## a-Hf0.67Ti0.27Zn0.06O1.94
r2SCAN results
remark: a learned potential made the glass
zero-frequency dielectric constant: 20.9

## amorphous Sn70Zr30 oxide
r2SCAN results
remark: a learned potential made the glass
zero-frequency dielectric constant: 16.8

## amorphous indium zinc gallium oxide (Zn/(In+Zn+Ga) = 0.19, Ga/(In+Zn+Ga) = 0.12)
r2SCAN results
remark: a learned potential made the glass
zero-frequency dielectric constant: 15.7

## a-Ta0.75Zr0.19Nb0.06O2.4
r2SCAN results
remark: a learned potential made the glass
zero-frequency dielectric constant: 19.2

## amorphous Si85Ba15 oxynitride with 52% N
r2SCAN results
remark: a learned potential made the glass
zero-frequency dielectric constant: 7.79

## a-Nb0.4Ta0.37Ti0.23O2.39
r2SCAN results
remark: a learned potential made the glass
zero-frequency dielectric constant: 24.1

## amorphous Ge32As12Se28Te28
r2SCAN results
remark: a learned potential made the glass
zero-frequency dielectric constant: 15.0

## a-Hf0.84Al0.09Ta0.07Ox
r2SCAN results
remark: a learned potential made the glass
zero-frequency dielectric constant: 19.0